Simulation summary

K2Au2ICl3 (space group Cm); DFT-PBEsol (remark: doubtful: the cell and its end members may not have kept one structure); energy of mixing from KAuCl2 and KAuI2 in the R-3m structure: 0.419 meV/atom